DFT results

anatase TiO2(101) fluorinated to 5.2 terminal and 5.2 bridging F per nm², surface Ti atom (bonded to 2 F and 4 O, and to O of the adsorbate; 1.5 Å below the adsorbate-free surface's top heavy atom) beside intact adsorbed HCOOH, coverage 0.86 per nm²; HSE06 ΔSCF on r2SCAN+rVV10 geometries (remark: its lab check passed, but had no case like this; less sure for a transition metal in a compound); Ti 2p3/2 core-level shift with respect to the substrate line: 0.75 eV
TiN(111), with a full layer of NH in the places of the next N, surface Ti atom (bonded to 3 N, and to F of the adsorbate; 0.7 Å above the adsorbate-free surface's top heavy atom) beside adsorbed atomic F, coverage 1.08 per nm²; RPBE ΔSCF on r2SCAN+rVV10 geometries (remark: its lab check passed, but had no case like this; an idealized termination; a bond of the surface opens); Ti 2p3/2 core-level shift with respect to the substrate line: 0.98 eV